Calculated properties

Sc9Al9S2N16 (P31m) (far pair) was studied in DFT (LDA) (remark: doubtful: the moment doesn't fit the electron count, so bands are partly filled on this k-mesh), where its total spin moment m_s of the cell equals 1.25 μB and its largest atomic spin magnetic moment equals 0.085 μB.
A sheet of B2O3 (R-3c) (2 layers) was studied in HSE06@PBE, where its calculated minimum direct energy gap equals 7.472 eV.
A substitutional tin impurity at the indium site in ordered In0.5GaAl0.5O3 (R3) (1 in 4) was studied in DFT-PBE (remark: doubtful: it includes the strain energy of another functional's geometry), where its substitution energy equals 1.27 eV.
A substitutional germanium impurity at the nitrogen site (next to 1 Al) in InAl2N2P (P3m1) (1 in 8) was studied in r2SCAN+rVV10, where its mean density of states in a window of roughly ±0.4 eV centred on E_F equals 0.159 states/eV per atom.
In2GaSe3 (Cm) was studied in PET-OMat-S+D3(BJ) (machine-learned potential), where its lowest zone-center optical phonon frequency (negative if imaginary) equals 38.05 cm-1.
Within PBE+D3(BJ), the (100) surface of orthorhombic ZnGeN2 (Pna21) (5.5 Å film) (remark: doubtful: it includes the strain energy of another functional's geometry) is found to have a surface energy of 1.73 J/m².
Within DFT-r2SCAN, chalcopyrite CuGaS2 (I-42d) (remark: doubtful) is found to have a low-frequency dielectric constant of 9.8. Experiment gives it a static permittivity of 7.6.
ordered Hf0.25Zr0.75Ge0.5Si1.5 (C2) was studied in DFT-PBEsol, where its mean density of states in a window of roughly ±0.4 eV centred on E_F equals 0.328 states/eV per atom and its E_mix (ref. Hf2GeSi3 and Zr2GeSi3, both C2) equals -0.252 meV/atom.
Within DFT-PBE, a two-dimensional (2D) nanosheet of 6R-tantalum diselenide (4 layers) is found to have a mean density of states in a window of roughly ±0.2 eV centred on E_F of 0.643 states/eV per atom.
Within r2SCAN+rVV10, the (010) surface of Ta3Mo2 (Fmmm) (4.6 Å film) is found to have a calculated bandgap energy of 0.00 eV.
A neutral tin vacancy (site 2 of 2) in ordered Sn0.75Si0.25O2 (Immm) (36-atom cell, from the pure elements) was studied in MACE-MPA-0 (machine-learned potential), where its formation energy E_f equals 9.87 eV.
Within WC, beta-BaZn2P2 is found to have a mean density of states in a window of roughly ±0.4 eV centred on E_F of 0.101 states/eV per atom.
The (110) face of Fe2PtNi (Pmmm) (4.3 Å film) was studied in EAM (force field), where its surface energy equals 2.13 J/m².
Neutral tin on the silicon site (site 2 of 4) in ordered Sn0.125Si0.875 (P-4m2) (32-atom cell, Si-rich) was studied in DFT-PBEsol (remark: doubtful: it includes the strain energy of another functional's geometry), where its formation energy E_f equals -0.19 eV.
Within DFT-r2SCAN, the (11-20) face of wurtzite aluminum nitride (9.4 Å film) (remark: doubtful: it includes the strain energy of another functional's geometry) is found to have a surface energy of 2.48 J/m².
ordered Sb2Se1.5Te1.5 (Pm) was studied in r2SCAN+D3(BJ) (remark: doubtful: it includes the strain energy of another functional's geometry), where its heat of formation equals -0.17 eV per atom.